First-principles data

We ran r²SCAN on La2 O2 S3 Sn1 [Pnma, no. 62] (at 300 K) and found that its third- to second-order force ratio F_3/F_2 in percent at classical thermal displacements is 17, its four-phonon percentage of the total scattering rate of heat-carrying phonons is 17 and its wave-like tunneling share of κ_L in percent is 13.

We ran r²SCAN on magnesium tellurite (MgTeO3) [Pnma, no. 62] (remark: without LO-TO splitting) and found that its ω_max(Γ) is 715 1/cm.

When ordered inverse spinel magnesium orthostannate [P4_122, no. 91] is calculated with r²SCAN (remark: without LO-TO splitting), the ω_max(Γ) is 668 1/cm.

When Co1 Cu1 O8 P2 [P2_1/m, no. 11] is calculated with r2SCAN+U (remark: without LO-TO splitting), the ω_max(Γ) is 1164 1/cm.